Calculated properties

r2SCAN meta-GGA predicts that La4Mg3FeNi16 in P-43m has a formation energy of -0.2 eV/atom.